DFT results

We ran r2SCAN+rVV10 on orthorhombic Bi2CHf3 [Immm] and found that its spectral reflectance R(λ) at 450 nm is 48 %, its spectral reflectance R(λ) at 550 nm is 46 %, its spectral reflectance R(λ) at 633 nm is 44 % and its spectral reflectance R(λ) at 650 nm is 43 %. When tetragonal Ni8Pd [I4/mmm] is calculated with DFT-r2SCAN, the spectral reflectance R(λ) at 450 nm is 68 %, the spectral reflectance R(λ) at 550 nm is 72 %, the spectral reflectance R(λ) at 633 nm is 74 % and the spectral reflectance R(λ) at 650 nm is 74 %. When PdCu4Zn [C2/m] is calculated with DFT-r2SCAN, the spectral reflectance R(λ) at 450 nm is 57 %, the spectral reflectance R(λ) at 550 nm is 63 %, the spectral reflectance R(λ) at 633 nm is 70 % and the spectral reflectance R(λ) at 650 nm is 72 %. We ran r2SCAN+rVV10 on trigonal Ga2Ni5Te4 [P-3m1] and found that its spectral reflectance R(λ) at 450 nm is 51 %, its spectral reflectance R(λ) at 550 nm is 49 %, its spectral reflectance R(λ) at 633 nm is 51 % and its spectral reflectance R(λ) at 650 nm is 53 %. We ran DFT-r2SCAN on orthorhombic HfPd2 [Cmcm] and found that its spectral reflectance R(λ) at 450 nm is 43 %, its spectral reflectance R(λ) at 550 nm is 47 %, its spectral reflectance R(λ) at 633 nm is 47 % and its spectral reflectance R(λ) at 650 nm is 48 %. When orthorhombic Ag2Ba3In [Cmmm] is calculated with DFT-r2SCAN, the spectral reflectance R(λ) at 450 nm is 50 %, the spectral reflectance R(λ) at 550 nm is 37 %, the spectral reflectance R(λ) at 633 nm is 41 % and the spectral reflectance R(λ) at 650 nm is 43 %. We ran DFT-r2SCAN on monoclinic Al2MoTi2 [C2/m] and found that its spectral reflectance R(λ) at 450 nm is 54 %, its spectral reflectance R(λ) at 550 nm is 57 %, its spectral reflectance R(λ) at 633 nm is 57 % and its spectral reflectance R(λ) at 650 nm is 57 %. When hexagonal GeN2SiV4 [P-6m2] is calculated with DFT-r2SCAN, the spectral reflectance R(λ) at 450 nm is 45 %, the spectral reflectance R(λ) at 550 nm is 50 %, the spectral reflectance R(λ) at 633 nm is 57 % and the spectral reflectance R(λ) at 650 nm is 60 %. We ran DFT-r2SCAN on monoclinic Ca4IrRh [C2/c] and found that its spectral reflectance R(λ) at 450 nm is 44 %, its spectral reflectance R(λ) at 550 nm is 46 %, its spectral reflectance R(λ) at 633 nm is 50 % and its spectral reflectance R(λ) at 650 nm is 51 %. When hexagonal Sb5Y3Zr [P63/mcm] is calculated with r2SCAN+rVV10, the spectral reflectance R(λ) at 450 nm is 50 %, the spectral reflectance R(λ) at 550 nm is 55 %, the spectral reflectance R(λ) at 633 nm is 55 % and the spectral reflectance R(λ) at 650 nm is 55 %. When monoclinic B2Be3Mo2 [C2/m] is calculated with DFT-r2SCAN, the spectral reflectance R(λ) at 450 nm is 46 %, the spectral reflectance R(λ) at 550 nm is 51 %, the spectral reflectance R(λ) at 633 nm is 53 % and the spectral reflectance R(λ) at 650 nm is 53 %. When tetragonal B2Ru5SiW2 [P4/mbm] is calculated with DFT-r2SCAN, the spectral reflectance R(λ) at 450 nm is 52 %, the spectral reflectance R(λ) at 550 nm is 53 %, the spectral reflectance R(λ) at 633 nm is 56 % and the spectral reflectance R(λ) at 650 nm is 55 %. We ran DFT-r2SCAN on tetragonal Mg4Rh [I4/m] and found that its spectral reflectance R(λ) at 450 nm is 67 %, its spectral reflectance R(λ) at 550 nm is 57 %, its spectral reflectance R(λ) at 633 nm is 56 % and its spectral reflectance R(λ) at 650 nm is 56 %. When CaRu4As12 [Im-3] is calculated with DFT-r2SCAN, the spectral reflectance R(λ) at 450 nm is 47 %, the spectral reflectance R(λ) at 550 nm is 48 %, the spectral reflectance R(λ) at 633 nm is 43 % and the spectral reflectance R(λ) at 650 nm is 42 %. When rhombohedral Al2CaPd4Zn [R-3m] is calculated with DFT-r2SCAN, the spectral reflectance R(λ) at 450 nm is 50 %, the spectral reflectance R(λ) at 550 nm is 63 %, the spectral reflectance R(λ) at 633 nm is 68 % and the spectral reflectance R(λ) at 650 nm is 69 %. We ran DFT-r2SCAN on tetragonal Sc4Zr5 [I4/mmm] and found that its spectral reflectance R(λ) at 450 nm is 50 %, its spectral reflectance R(λ) at 550 nm is 51 %, its spectral reflectance R(λ) at 633 nm is 59 % and its spectral reflectance R(λ) at 650 nm is 60 %. We ran DFT-r2SCAN on Y2AgAl3 [Fmmm] and found that its spectral reflectance R(λ) at 450 nm is 42 %, its spectral reflectance R(λ) at 550 nm is 42 %, its spectral reflectance R(λ) at 633 nm is 49 % and its spectral reflectance R(λ) at 650 nm is 51 %. We ran DFT-r2SCAN on monoclinic Ga2IrLa [P21/m] and found that its spectral reflectance R(λ) at 450 nm is 48 %, its spectral reflectance R(λ) at 550 nm is 55 %, its spectral reflectance R(λ) at 633 nm is 54 % and its spectral reflectance R(λ) at 650 nm is 54 %. When tetragonal AuNRuSr2 [P4/mmm] is calculated with DFT-r2SCAN, the spectral reflectance R(λ) at 450 nm is 42 %, the spectral reflectance R(λ) at 550 nm is 51 %, the spectral reflectance R(λ) at 633 nm is 55 % and the spectral reflectance R(λ) at 650 nm is 56 %. When rhombohedral Au7Bi2 [R-3m] is calculated with DFT-r2SCAN, the spectral reflectance R(λ) at 450 nm is 55 %, the spectral reflectance R(λ) at 550 nm is 57 %, the spectral reflectance R(λ) at 633 nm is 64 % and the spectral reflectance R(λ) at 650 nm is 65 %. When SrLa5 [P4/mmm] is calculated with DFT-r2SCAN, the spectral reflectance R(λ) at 450 nm is 66 %, the spectral reflectance R(λ) at 550 nm is 64 %, the spectral reflectance R(λ) at 633 nm is 64 % and the spectral reflectance R(λ) at 650 nm is 64 %. We ran r2SCAN+rVV10 on tetragonal As2SnSr2 [P4/mbm] and found that its spectral reflectance R(λ) at 450 nm is 41 %, its spectral reflectance R(λ) at 550 nm is 38 %, its spectral reflectance R(λ) at 633 nm is 37 % and its spectral reflectance R(λ) at 650 nm is 38 %. When DySe [Fm-3m] is calculated with DFT-r2SCAN, the spectral reflectance R(λ) at 450 nm is 23 %, the spectral reflectance R(λ) at 550 nm is 65 %, the spectral reflectance R(λ) at 633 nm is 80 % and the spectral reflectance R(λ) at 650 nm is 82 %. When orthorhombic CrTaV [Imma] is calculated with DFT-r2SCAN, the spectral reflectance R(λ) at 450 nm is 64 %, the spectral reflectance R(λ) at 550 nm is 63 %, the spectral reflectance R(λ) at 633 nm is 63 % and the spectral reflectance R(λ) at 650 nm is 64 %.